Simulation summary

[DFT-r2SCAN] HfNbO4 (P-4m2): mean density of states in a window of roughly ±0.2 eV centred on EF = 0.657 states/eV per atom